{"formula": "TaRu3Ga2", "sg": "P4/mmm", "xc": "DFT (r2SCAN)", "reflectance at a wavelength of 450 nm [%]": 51, "reflectance at a wavelength of 550 nm [%]": 50, "reflectance at a wavelength of 633 nm [%]": 48, "reflectance at a wavelength of 650 nm [%]": 48}
{"formula": "Sr3Ni3Ga4", "sg": "R3m", "xc": "DFT (r2SCAN)", "reflectance at a wavelength of 450 nm [%]": 47, "reflectance at a wavelength of 550 nm [%]": 50, "reflectance at a wavelength of 633 nm [%]": 55, "reflectance at a wavelength of 650 nm [%]": 56}
{"formula": "Y4PSe3", "sg": "I4/mmm", "xc": "DFT (r2SCAN)", "reflectance at a wavelength of 450 nm [%]": 12, "reflectance at a wavelength of 550 nm [%]": 15, "reflectance at a wavelength of 633 nm [%]": 60, "reflectance at a wavelength of 650 nm [%]": 65}
{"formula": "Y5Bi", "sg": "Cmmm", "xc": "DFT (r2SCAN)", "reflectance at a wavelength of 450 nm [%]": 47, "reflectance at a wavelength of 550 nm [%]": 46, "reflectance at a wavelength of 633 nm [%]": 50, "reflectance at a wavelength of 650 nm [%]": 51}
{"formula": "Y3Pt7Ag2", "sg": "R-3m", "xc": "DFT (r2SCAN)", "reflectance at a wavelength of 450 nm [%]": 63, "reflectance at a wavelength of 550 nm [%]": 61, "reflectance at a wavelength of 633 nm [%]": 58, "reflectance at a wavelength of 650 nm [%]": 58}
{"formula": "Ag4Au4Al", "sg": "I4/mmm", "xc": "DFT (r2SCAN)", "reflectance at a wavelength of 450 nm [%]": 61, "reflectance at a wavelength of 550 nm [%]": 83, "reflectance at a wavelength of 633 nm [%]": 88, "reflectance at a wavelength of 650 nm [%]": 88}
{"formula": "TiFe2P2", "sg": "P-3m1", "xc": "DFT (r2SCAN)", "reflectance at a wavelength of 450 nm [%]": 49, "reflectance at a wavelength of 550 nm [%]": 49, "reflectance at a wavelength of 633 nm [%]": 50, "reflectance at a wavelength of 650 nm [%]": 50}
{"formula": "ordered Hf0.5Zr0.5Al", "sg": "Amm2", "xc": "DFT (r2SCAN)", "reflectance at a wavelength of 450 nm [%]": 45, "reflectance at a wavelength of 550 nm [%]": 47, "reflectance at a wavelength of 633 nm [%]": 51, "reflectance at a wavelength of 650 nm [%]": 51}